alpha-quartz SiO2 (P3221), As on Si's site next to Ga on Si's site, charge -1, spin 1/2, about C1 symmetry, nucleus: Si with 4 O at 1.60 to 1.63 Å, 2.96 Å from the atom with the most spin | PBEsol on HSE06 geometries (remark: this charge is never the stable one; the isotropic part lacks core polarization) | A_iso(²⁹Si): 10.6 MHz | anisotropic ²⁹Si hyperfine constant b (A∥ = a + 2b): -0.60 MHz
diamond cubic Si (Fd-3m), Sb on Si's site next to Se on Si's site, charge 0, spin 1/2, about C3v symmetry, nucleus: Si with 4 Si at 2.36 Å, 5.8 Å from the atom with the most spin, mean of 6 alike | DD-PBE0 on HSE06 geometries (remark: probably depends on the cell's size; the isotropic part lacks core polarization) | A_iso(²⁹Si): -20.2 MHz | anisotropic ²⁹Si hyperfine constant b (A∥ = a + 2b): -0.41 MHz
4H-SiC (P63mc), Mg on Si's site next to interstitial C, 4H polytype, charge +1, spin 1/2, on the quasi-cubic site of Si, about Cs symmetry, nucleus: Si with 4 C at 1.87 to 1.88 Å, 2.52 Å from the atom with the most spin, mean of 2 alike | DFT-HSE06 (remark: the isotropic part lacks core polarization) | A_iso(²⁹Si): -43.8 MHz | anisotropic ²⁹Si hyperfine constant b (A∥ = a + 2b): -1.92 MHz
beta-silicon nitride (P63/m), niobium substitutional on silicon, charge 0, spin 1/2, about Cs symmetry, nucleus: Si with 4 N at 1.71 to 1.76 Å, 3.0 Å from the atom with the most spin, mean of 2 alike | DFT-HSE06 (remark: the isotropic part lacks core polarization) | A_iso(²⁹Si): -16.5 MHz | anisotropic ²⁹Si hyperfine constant b (A∥ = a + 2b): 0.50 MHz
2H-aluminum nitride, oxygen-silicon pair (O_N–Si_Al), charge -1, spin 1/2, about Cs symmetry, nucleus: Si with 3 N at 1.83 to 1.96 Å, part of the defect and with the most spin | PBEsol on HSE06 geometries (remark: the isotropic part lacks core polarization) | A_iso(²⁹Si): 66.3 MHz | anisotropic ²⁹Si hyperfine constant b (A∥ = a + 2b): -23.0 MHz
Si2N2O (Cmc21), B on Si's site next to N on O's site, charge +1, spin 1/2, about C1 symmetry, nucleus: Si with 1 O at 1.60 Å and 3 N at 1.69 to 1.83 Å, 2.74 Å from the atom with the most spin | DD-PBE0 on HSE06 geometries (remark: the isotropic part lacks core polarization) | A_iso(²⁹Si): -31.7 MHz | anisotropic ²⁹Si hyperfine constant b (A∥ = a + 2b): -3.40 MHz
zircon-type hafnium silicate, iron substitutional on hafnium, charge -2, spin 2, about D2d symmetry, nucleus: Si with 4 O at 1.60 to 1.64 Å, 3.6 Å from the atom with the most spin, mean of 4 alike | DFT-HSE06 (remark: the isotropic part lacks core polarization) | A_iso(²⁹Si): -2.52 MHz | anisotropic ²⁹Si hyperfine constant b (A∥ = a + 2b): -0.45 MHz
zinc-blende SiGe (F-43m), zinc interstitial, an ordered alloy, charge +1, spin 1/2, about Td symmetry, nucleus: Si with 4 Ge at 2.41 to 2.47 Å and 1 Zn at 2.50 Å, 2.5 Å from the atom with the most spin, mean of 4 alike | DD-PBE0 on HSE06 geometries (remark: the isotropic part lacks core polarization) | A_iso(²⁹Si): -54.6 MHz | anisotropic ²⁹Si hyperfine constant b (A∥ = a + 2b): 0.67 MHz